First-principles data

At the DD-r²SCAN level, a pair made of a substitutional Si atom and the F interstitial in diamond-cubic germanium (lowest-energy structure taken separately for each charge) shows a lowest principal value of the elastic dipole (positive if it expands the crystal) (charge -1, Fermi level at the valence band top) of -0.2 eV, a middle principal value of the elastic dipole (positive if it expands the crystal) (charge -1, Fermi level at the valence band top) of 3.1 eV and a highest principal value of the elastic dipole (positive if it expands the crystal) (charge -1, Fermi level at the valence band top) of 3.1 eV. According to HSE06, a pair made of Zr-site Mg and O-site N in m-zirconium(IV) oxide (lowest-energy structure taken separately for each charge) (remark: the supercell may bias an open shell's anisotropy; not checked against measurements) has a lowest principal value of the elastic dipole (positive if it expands the crystal) (charge 0) of -4.1 eV, a middle principal value of the elastic dipole (positive if it expands the crystal) (charge 0) of -1.2 eV and a highest principal value of the elastic dipole (positive if it expands the crystal) (charge 0) of 5.1 eV. According to HSE06, a pair made of Hf-site Nb and Hf-site Sr in monoclinic hafnium(IV) oxide (lowest-energy structure taken separately for each charge) (remark: the pair may not be bound; the supercell may bias an open shell's anisotropy; not checked against measurements) has a lowest principal value of the elastic dipole (positive if it expands the crystal) (charge -3, Fermi level at the valence band top) of 14.1 eV, a middle principal value of the elastic dipole (positive if it expands the crystal) (charge -3, Fermi level at the valence band top) of 20.1 eV and a highest principal value of the elastic dipole (positive if it expands the crystal) (charge -3, Fermi level at the valence band top) of 31.6 eV. At the HSEsol level, a pair made of Si-site Be and Si-site Ga in 4H-carborundum (lowest-energy structure taken separately for each charge) (remark: the pair may not be bound; not checked against measurements) shows a lowest principal value of the elastic dipole (positive if it expands the crystal) (charge -2, Fermi level at the valence band top) of -2.5 eV, a middle principal value of the elastic dipole (positive if it expands the crystal) (charge -2, Fermi level at the valence band top) of 5.5 eV and a highest principal value of the elastic dipole (positive if it expands the crystal) (charge -2, Fermi level at the valence band top) of 13.7 eV. According to r2SCAN, interstitial Cr in MgO (Fm-3m) (in the lowest form on its migration path) (remark: the supercell may bias an open shell's anisotropy; not checked against measurements) has a lowest principal value of the elastic dipole (positive if it expands the crystal) (charge +1, Fermi level at the valence band top) of 19.6 eV, a middle principal value of the elastic dipole (positive if it expands the crystal) (charge +1, Fermi level at the valence band top) of 33.8 eV and a highest principal value of the elastic dipole (positive if it expands the crystal) (charge +1, Fermi level at the valence band top) of 35.0 eV. According to HSE06, a pair made of N-site S and B-site Si in cubic boron nitride (BN) (F-43m) (lowest-energy structure taken separately for each charge) (remark: the pair may not be bound; not checked against measurements) has a lowest principal value of the elastic dipole (positive if it expands the crystal) (charge +2, Fermi level at the valence band top) of 38.7 eV, a middle principal value of the elastic dipole (positive if it expands the crystal) (charge +2, Fermi level at the valence band top) of 43.5 eV and a highest principal value of the elastic dipole (positive if it expands the crystal) (charge +2, Fermi level at the valence band top) of 43.5 eV. According to HSE06, a pair made of O-site C and Al-site Ca in corundum (aluminum(III) oxide) (lowest-energy structure taken separately for each charge) (remark: the pair may not be bound; the supercell may bias an open shell's anisotropy; not checked against measurements) has a lowest principal value of the elastic dipole (positive if it expands the crystal) (charge -2, Fermi level at the valence band top) of 16.4 eV, a middle principal value of the elastic dipole (positive if it expands the crystal) (charge -2, Fermi level at the valence band top) of 40.9 eV and a highest principal value of the elastic dipole (positive if it expands the crystal) (charge -2, Fermi level at the valence band top) of 43.6 eV. According to DD-r²SCAN, Be on Ga's site next to Fe on Ga's site in wurtzite GaN (P63mc) (in its lowest form at each charge) (remark: not checked against measurements) has a lowest principal value of the elastic dipole (positive if it expands the crystal) (charge +1, Fermi level at the valence band top) of -8.8 eV, a middle principal value of the elastic dipole (positive if it expands the crystal) (charge +1, Fermi level at the valence band top) of -4.1 eV and a highest principal value of the elastic dipole (positive if it expands the crystal) (charge +1, Fermi level at the valence band top) of -1.2 eV. According to DD-r²SCAN, a pair made of Ga-site Mg and P-site Te in zinc-blende gallium monophosphide (lowest-energy structure taken separately for each charge) (remark: not checked against measurements) has a lowest principal value of the elastic dipole (positive if it expands the crystal) (charge 0) of 10.1 eV, a middle principal value of the elastic dipole (positive if it expands the crystal) (charge 0) of 13.1 eV and a highest principal value of the elastic dipole (positive if it expands the crystal) (charge 0) of 13.1 eV. At the HSE06 level, a pair made of Ge-site Al and O-site F in α-quartz germanium(IV) oxide (P3121) (lowest-energy structure taken separately for each charge) (remark: the supercell may bias an open shell's anisotropy; not checked against measurements) shows a lowest principal value of the elastic dipole (positive if it expands the crystal) (charge +1, Fermi level at the valence band top) of -0.4 eV, a middle principal value of the elastic dipole (positive if it expands the crystal) (charge +1, Fermi level at the valence band top) of 0.4 eV and a highest principal value of the elastic dipole (positive if it expands the crystal) (charge +1, Fermi level at the valence band top) of 1.8 eV. According to DD-r²SCAN, a pair made of B-site Si and the B vacancy in cubic boron monoarsenide (F-43m) (lowest-energy structure taken separately for each charge) (remark: the spin is unsure; not checked against measurements) has a lowest principal value of the elastic dipole (positive if it expands the crystal) (charge 0) of 6.9 eV, a middle principal value of the elastic dipole (positive if it expands the crystal) (charge 0) of 7.8 eV and a highest principal value of the elastic dipole (positive if it expands the crystal) (charge 0) of 16.6 eV. According to DD-r²SCAN, a zinc divacancy in zinc-blende ZnSe (F-43m) (lowest-energy structure taken separately for each charge) (remark: the pair may not be bound; not checked against measurements) has a lowest principal value of the elastic dipole (positive if it expands the crystal) (charge -3, Fermi level at the valence band top) of -10.2 eV, a middle principal value of the elastic dipole (positive if it expands the crystal) (charge -3, Fermi level at the valence band top) of -7.5 eV and a highest principal value of the elastic dipole (positive if it expands the crystal) (charge -3, Fermi level at the valence band top) of -6.4 eV. According to HSE06, a pair made of a substitutional Se atom and the H interstitial in elemental silicon-I (lowest-energy structure taken separately for each charge) has a lowest principal value of the elastic dipole (positive if it expands the crystal) (charge +1, Fermi level at the valence band top) of 4.0 eV, a middle principal value of the elastic dipole (positive if it expands the crystal) (charge +1, Fermi level at the valence band top) of 4.0 eV and a highest principal value of the elastic dipole (positive if it expands the crystal) (charge +1, Fermi level at the valence band top) of 8.8 eV. According to HSE06, a pair made of O-site N and the Li interstitial in α-quartz silicon(IV) oxide (P3221) (lowest-energy structure taken separately for each charge) (remark: the supercell may bias an open shell's anisotropy; not checked against measurements) has a lowest principal value of the elastic dipole (positive if it expands the crystal) (charge +1, Fermi level at the valence band top) of -0.5 eV, a middle principal value of the elastic dipole (positive if it expands the crystal) (charge +1, Fermi level at the valence band top) of 2.1 eV and a highest principal value of the elastic dipole (positive if it expands the crystal) (charge +1, Fermi level at the valence band top) of 3.0 eV. According to PBEsol, a Sn-vacancy complex in fcc metallic silver (at the lowest point of the migration energy curve) (remark: a rival form or path lies close; this method missed its lab check) has a lowest principal value of the elastic dipole (positive if it expands the crystal) of -0.5 eV, a middle principal value of the elastic dipole (positive if it expands the crystal) of -0.3 eV and a highest principal value of the elastic dipole (positive if it expands the crystal) of 0.0 eV. At the DD-r²SCAN level, a pair made of Ga-site Mg and As-site N in zinc-blende gallium monoarsenide (lowest-energy structure taken separately for each charge) shows a lowest principal value of the elastic dipole (positive if it expands the crystal) (charge -1, Fermi level at the valence band top) of -12.0 eV, a middle principal value of the elastic dipole (positive if it expands the crystal) (charge -1, Fermi level at the valence band top) of -12.0 eV and a highest principal value of the elastic dipole (positive if it expands the crystal) (charge -1, Fermi level at the valence band top) of -9.0 eV. According to r2SCAN, a pair made of Hf-site Al and Hf-site Ti in ordered Hf0.5Zr0.5O2 (Pc) (atomically ordered alloy, global-minimum geometry for each charge state q) (remark: the supercell may bias an open shell's anisotropy; not checked against measurements) has a lowest principal value of the elastic dipole (positive if it expands the crystal) (charge -2, Fermi level at the valence band top) of -6.1 eV, a middle principal value of the elastic dipole (positive if it expands the crystal) (charge -2, Fermi level at the valence band top) of 0.1 eV and a highest principal value of the elastic dipole (positive if it expands the crystal) (charge -2, Fermi level at the valence band top) of 5.5 eV. According to HSE06, a pair made of In-site Ga and In-site Ga in c-diindium trioxide (lowest-energy structure taken separately for each charge) (remark: the pair may not be bound; not checked against measurements) has a lowest principal value of the elastic dipole (positive if it expands the crystal) (charge 0) of -18.9 eV, a middle principal value of the elastic dipole (positive if it expands the crystal) (charge 0) of -18.2 eV and a highest principal value of the elastic dipole (positive if it expands the crystal) (charge 0) of -14.7 eV. At the r2SCAN level, interstitial Ag in Si2N2O (Cmc21) (in the lowest form on its migration path) (remark: not checked against measurements) shows a lowest principal value of the elastic dipole (positive if it expands the crystal) (charge +1, Fermi level at the valence band top) of -0.1 eV, a middle principal value of the elastic dipole (positive if it expands the crystal) (charge +1, Fermi level at the valence band top) of 0.6 eV and a highest principal value of the elastic dipole (positive if it expands the crystal) (charge +1, Fermi level at the valence band top) of 2.3 eV. According to r2SCAN, Al on Y's site next to interstitial O in cubic Y2O3 (Ia-3) (in its lowest form at each charge) (remark: not checked against measurements) has a lowest principal value of the elastic dipole (positive if it expands the crystal) (charge 0) of -9.2 eV, a middle principal value of the elastic dipole (positive if it expands the crystal) (charge 0) of -7.6 eV and a highest principal value of the elastic dipole (positive if it expands the crystal) (charge 0) of -3.6 eV. At the r2SCAN level, a pair made of a substitutional B atom and a substitutional Be atom in diamond (carbon) (lowest-energy structure taken separately for each charge) (remark: the pair may not be bound) shows a lowest principal value of the elastic dipole (positive if it expands the crystal) (charge -2, Fermi level at the valence band top) of 10.0 eV, a middle principal value of the elastic dipole (positive if it expands the crystal) (charge -2, Fermi level at the valence band top) of 19.9 eV and a highest principal value of the elastic dipole (positive if it expands the crystal) (charge -2, Fermi level at the valence band top) of 19.9 eV. According to r2SCAN, a pair made of Al-site Si and Al-site Zn in wurtzite aluminium nitride (P63mc) (lowest-energy structure taken separately for each charge) (remark: not checked against measurements) has a lowest principal value of the elastic dipole (positive if it expands the crystal) (charge 0) of -1.0 eV, a middle principal value of the elastic dipole (positive if it expands the crystal) (charge 0) of 0.3 eV and a highest principal value of the elastic dipole (positive if it expands the crystal) (charge 0) of 0.7 eV. At the HSE06 level, C on As's site next to Te on As's site in CuAu-I ordered InGaAs2 (P-4m2) (an ordered alloy, in its lowest form at each charge) (remark: not checked against measurements) shows a lowest principal value of the elastic dipole (positive if it expands the crystal) (charge 0) of -7.3 eV, a middle principal value of the elastic dipole (positive if it expands the crystal) (charge 0) of -6.7 eV and a highest principal value of the elastic dipole (positive if it expands the crystal) (charge 0) of -5.8 eV. According to r2SCAN, Tc on Sn's site in rutile SnO2 (P42/mnm) (in its lowest form at each charge) (remark: the supercell may bias an open shell's anisotropy; not checked against measurements) has a lowest principal value of the elastic dipole (positive if it expands the crystal) (charge 0) of -3.4 eV, a middle principal value of the elastic dipole (positive if it expands the crystal) (charge 0) of -3.4 eV and a highest principal value of the elastic dipole (positive if it expands the crystal) (charge 0) of -3.0 eV. According to DD-r²SCAN, a pair made of Si-site P and Si-site P in hafnon (hafnium(IV) silicate) (lowest-energy structure taken separately for each charge) (remark: the pair may not be bound; not checked against measurements) has a lowest principal value of the elastic dipole (positive if it expands the crystal) (charge +2, Fermi level at the valence band top) of -10.8 eV, a middle principal value of the elastic dipole (positive if it expands the crystal) (charge +2, Fermi level at the valence band top) of -2.9 eV and a highest principal value of the elastic dipole (positive if it expands the crystal) (charge +2, Fermi level at the valence band top) of -2.8 eV. According to DD-r²SCAN, Mg on Ga's site next to Si on Ga's site in beta-Ga2O3 (C2/m) (in its lowest form at each charge) (remark: the supercell may bias an open shell's anisotropy; not checked against measurements) has a lowest principal value of the elastic dipole (positive if it expands the crystal) (charge +1, Fermi level at the valence band top) of -2.6 eV, a middle principal value of the elastic dipole (positive if it expands the crystal) (charge +1, Fermi level at the valence band top) of -1.3 eV and a highest principal value of the elastic dipole (positive if it expands the crystal) (charge +1, Fermi level at the valence band top) of 1.9 eV. According to PBEsol, the Ru interstitial in tetragonal zirconium(IV) silicate (ZrSiO4) (I41/amd) (at the lowest point of the migration energy curve) (remark: a rival form or path lies close; the supercell may bias an open shell's anisotropy; not checked against measurements) has a lowest principal value of the elastic dipole (positive if it expands the crystal) (charge +1, Fermi level at the valence band top) of 6.3 eV, a middle principal value of the elastic dipole (positive if it expands the crystal) (charge +1, Fermi level at the valence band top) of 12.1 eV and a highest principal value of the elastic dipole (positive if it expands the crystal) (charge +1, Fermi level at the valence band top) of 15.9 eV. According to r2SCAN, a pair made of La-site Ca and the H interstitial in rhombohedral perovskite lanthanum aluminium oxide (lowest-energy structure taken separately for each charge) (remark: rough, as the host's stress is far from linear; not checked against measurements) has a lowest principal value of the elastic dipole (positive if it expands the crystal) (charge 0) of -2.6 eV, a middle principal value of the elastic dipole (positive if it expands the crystal) (charge 0) of 2.7 eV and a highest principal value of the elastic dipole (positive if it expands the crystal) (charge 0) of 3.1 eV. At the DD-r²SCAN level, a pair made of Zn-site Ag and Zn-site Ga in B4 zinc monoxide (lowest-energy structure taken separately for each charge) (remark: not checked against measurements) shows a lowest principal value of the elastic dipole (positive if it expands the crystal) (charge +1, Fermi level at the valence band top) of 3.1 eV, a middle principal value of the elastic dipole (positive if it expands the crystal) (charge +1, Fermi level at the valence band top) of 7.0 eV and a highest principal value of the elastic dipole (positive if it expands the crystal) (charge +1, Fermi level at the valence band top) of 10.7 eV.